First-principles data

Compound	System	Functional	Work function [eV]
CeMg2Si2-type Pd₂BaAs₂	(113) surface plane	r2SCAN	3.54